First-principles data

According to r2SCAN+U, Cu<sub>3</sub>GaV<sub>4</sub>O<sub>14</sub> in P1, #1 has an onset of opposite-spin states below the top of the valence band of 0.68 eV and a CBM offset between the two spin channels of 0.88 eV.
At the DFT (r2SCAN) level, Gd<sub>3</sub>GaO in Pm-3m, #221 shows a Gd 5d contribution to N(E<sub>F</sub>) in states per eV per Gd atom of 0.50, a Gd 4f contribution to N(E<sub>F</sub>) in states per eV per Gd atom of 0.067, a Ga 4s contribution to N(E<sub>F</sub>) in states per eV per Ga atom of 0.034, a Ga 4p contribution to N(E<sub>F</sub>) in states per eV per Ga atom of 0.16 and an O 2p contribution to N(E<sub>F</sub>) in states per eV per O atom of 0.050.
At the r2SCAN+U shifted to the HSE06 gap level, Sr2TiVO6 in C2/m shows a n(0) of 2.33, an ion-clamped dielectric constant of 5.42, an index of refraction at 589 nm of 2.56, a photon energy at which the direct absorption coefficient reaches 1 μm⁻¹ of 2.39 eV, a computed excess of the optical onset over the energy gap of 0.66 eV and a photon energy at which the direct absorption coefficient reaches 10 μm⁻¹ of 2.49 eV.
According to DFT (r2SCAN), ErCo(CN)6 in P63/mmc has a V/N of 22 A^3/atom.
At the DFT (r2SCAN) level, VWRh<sub>2</sub> in P4/mmm, #123 shows an average Bader charge of V of 1.09 e, an average Bader charge of W of 0.56 e and an average Bader charge of Rh of -0.82 e.
At the r2SCAN+rVV10 level, Na2CeInSe4 in P2/m shows a net spin moment of 0.1 μB per atom.
At the DFT (r2SCAN) level, Sc<sub>4</sub>PdCu<sub>2</sub>Al in R-3m, #166 shows a mean Sc Bader volume of 11.7 Å³, a mean Pd Bader volume of 28.0 Å³, a mean Cu Bader volume of 22.1 Å³ and a mean Al Bader volume of 23.9 Å³.
According to r2SCAN+rVV10, KPHSe<sub>3</sub> in C2/m, #12 has an electron DOS mass m<sub>de</sub> of 0.42 m₀, an electron effective density of states (Nc) at 300 K of 6.8e+18 cm⁻³, an energy separation between the two lowest conduction bands of 0.11 eV, an effective mass (holes) of 0.84 m₀, a hole DOS effective mass of 1.1 m₀ and a 300 K effective density of valence-band states N<sub>V</sub> of 3e+19 cm⁻³.
According to DFT (r2SCAN), Ca2Au17 in R-3m has a N(E<sub>F</sub>) with SOC of 0.25 per eV per atom.
According to r2SCAN+U, Cs<sub>2</sub>Li<sub>2</sub>CoO<sub>4</sub> in P-1, #2 has an electron DOS mass m<sub>de</sub> of 21 m₀, an electron effective density of states (Nc) at 300 K of 2.5e+21 cm⁻³, an E(next same-spin CB) − E(lowest CB) of 0.04 eV, an effective mass (holes) of 13 m₀, a hole DOS effective mass of 12 m₀ and a 300 K effective density of valence-band states N<sub>V</sub> of 1.1e+21 cm⁻³.
According to DFT (r2SCAN), BaSnNb<sub>2</sub>O<sub>8</sub> in C2/m, #12 has a Ba 5p orbital occupancy per atom of 5.9, a barium 5p band centre (filled states only, valence band top at zero) of -10.05 eV, a Sn 5s orbital occupancy per atom of 0.6, a tin 5s band centre (filled states only, valence band top at zero) of -6.12 eV, a Sn 5p orbital occupancy per atom of 0.8 and a tin 5p band centre (filled states only, valence band top at zero) of -3.83 eV.
At the DFT (r2SCAN) level, La<sub>4</sub>Ru<sub>3</sub> in C2/m, #12 shows a ħω_p of 2.00 eV, an rms electron group velocity at E<sub>F</sub> of 2.66 ×10⁵ m/s, a ρ<sub>0</sub> × λ of 35.7 ×10⁻¹⁶ Ω m², a smallest principal plasma frequency of 1.35 eV, a Drude plasma energy (maximum over directions) of 2.32 eV and a resistivity–mean free path product along the best axis of 26.7 ×10⁻¹⁶ Ω m².